KLiMoO₄ (potassium lithium molybdate) (I-4, tetragonal), constrained to the KLiCrO₄ lattice by HSE => average distance from each atom to its closest neighbor 1.909 Å, average distance from the Mo site to its 4 nearest neighbors 1.753 Å